Simulation summary

[DFT-r2SCAN] Zr4MnPd (space group P4/mcc): magnitude of e²qQ/h at the Mn site = 13.1 MHz, highest zero-field quadrupole resonance frequency of the Mn nuclei = 3.93 MHz, Pd-site V_zz = -6.98 ×10²¹ V/m², palladium electric field gradient (EFG) asymmetry parameter = 0.00, magnitude of e²qQ/h at the Pd site = 111 MHz, highest zero-field quadrupole resonance frequency of the Pd nuclei = 33.4 MHz
[DFT-r2SCAN] LaCuMgS3 (space group No. 11): magnitude of e²qQ/h at the Cu site = 3.90 MHz, highest zero-field quadrupole resonance frequency of the Cu nuclei = 1.96 MHz, Mg-site V_zz = -0.57 ×10²¹ V/m², magnesium electric field gradient (EFG) asymmetry parameter = 0.39, magnitude of e²qQ/h at the Mg site = 2.75 MHz, highest zero-field quadrupole resonance frequency of the Mg nuclei = 0.802 MHz
[DFT-r2SCAN] MgTiNb (space group Cmme): magnitude of e²qQ/h at the Ti site = 10.2 MHz, highest zero-field quadrupole resonance frequency of the Ti nuclei = 2.00 MHz, Nb-site V_zz = -2.31 ×10²¹ V/m², niobium electric field gradient (EFG) asymmetry parameter = 0.87, magnitude of e²qQ/h at the Nb site = 17.9 MHz, highest zero-field quadrupole resonance frequency of the Nb nuclei = 2.79 MHz
[DFT-r2SCAN] Ni7GeSb2P2 (space group I4/mmm): magnitude of e²qQ/h at the Sb site = 60.9 MHz, highest zero-field quadrupole resonance frequency of the Sb nuclei = 18.3 MHz, P-site V_zz = -3.21 ×10²¹ V/m², phosphorus electric field gradient (EFG) asymmetry parameter = 0.00
[r2SCAN+rVV10] RbKRu2S4 (space group No. 5): magnitude of e²qQ/h at the K site = 0.993 MHz, highest zero-field quadrupole resonance frequency of the K nuclei = 0.500 MHz
[DFT-r2SCAN] MgAg5Ga (space group No. 123): magnitude of e²qQ/h at the Ga site = 9.97 MHz, highest zero-field quadrupole resonance frequency of the Ga nuclei = 4.98 MHz
[DFT-r2SCAN] SrMg2Ga6 (space group Immm): magnitude of e²qQ/h at the Mg site = 4.09 MHz, highest zero-field quadrupole resonance frequency of the Mg nuclei = 1.22 MHz
[r2SCAN+rVV10] KGaSb4 (space group No. 62): magnitude of e²qQ/h at the Ga site = 3.03 MHz, highest zero-field quadrupole resonance frequency of the Ga nuclei = 1.52 MHz
[r2SCAN+U] BaSrNi4V4O16 (space group I-4c2): magnitude of e²qQ/h at the Sr site = 13.2 MHz, highest zero-field quadrupole resonance frequency of the Sr nuclei = 2.20 MHz, V-site V_zz = 1.08 ×10²¹ V/m², vanadium electric field gradient (EFG) asymmetry parameter = 0.99, magnitude of e²qQ/h at the V site = 1.36 MHz, highest zero-field quadrupole resonance frequency of the V nuclei = 0.261 MHz
[r2SCAN+U] SrCrAmO4 (space group No. 107): magnitude of e²qQ/h at the Cr site = 13.2 MHz, highest zero-field quadrupole resonance frequency of the Cr nuclei = 6.65 MHz
[DFT-r2SCAN] Ni2InGa5 (space group Immm): magnitude of e²qQ/h at the In site = 441 MHz, highest zero-field quadrupole resonance frequency of the In nuclei = 73.5 MHz
[r2SCAN+U+rVV10] Rb3CaMn2Cl9 (space group No. 164): magnitude of e²qQ/h at the Mn site = 0.781 MHz, highest zero-field quadrupole resonance frequency of the Mn nuclei = 0.234 MHz